Calculations on Bi on the Sb site (BiSb) (3-fold site) in BaSb3 (C2/m) (substituted fraction x = 1/24) with N12 (remark: doubtful: it includes the strain energy of another functional's geometry) yield a ΔE_sub of 0.10 eV.
Calculations on a neutral Mn-on-Co antisite (MnCo) (next to 6 Fe and 2 Mn) in Co6Fe5Mn (Immm) (24-atom supercell) with HSEsol yield an electronic density of states near the Fermi level (within about 0.4 eV) of 0.187 states/eV per atom, a spin polarization P close to the Fermi level of 30.55 %, a M_tot per cell of 61.97 μ_B and a maximum atom-resolved spin moment of 3.900 μ_B.
With PBEsol, we obtain for neutral interstitial C (C_i) in B2BaIr2 (I4/mmm) (25-atom cell, chemical potentials of the pure elements) a formation enthalpy of 0.49 eV.
With HSE06, we obtain for HgS2Sn (100) (P-1) (d_slab = 7.5 Å) an electronic density of states near the Fermi level (within about 0.2 eV) of 0.215 states/eV per atom.
Calculations on HLaO (11-20) (R-3m) (d_slab = 4.0 Å) with HSE06 yield a calculated band gap Eg of 4.24 eV.
Calculations on NiRu3 (11-20) (P-6m2) (d_slab = 4.0 Å) with EV93 yield an electronic density of states near the Fermi level (within about 0.2 eV) of 1.598 states/eV per atom.
Calculations on Ba3Pb5 (110) (Cmcm) (d_slab = 14.0 Å) with SG4 yield an electronic density of states near the Fermi level (within about 0.2 eV) of 0.527 states/eV per atom.
Calculations on As2BaMnO8 (C2/m) with PET-OMat-S (machine-learned potential) (remark: not the ground state) yield a Hill shear modulus of 37.04 GPa, a polycrystalline Young's modulus (Hill) of 91.13 GPa, a Poisson's ratio from the Hill-averaged bulk and shear moduli of 0.230, a speed of sound (longitudinal, polycrystalline) of 4.906 km s⁻¹, a shear sound speed (polycrystalline) of 2.905 km s⁻¹ and a Debye temperature from elastic constants of 390.0 K.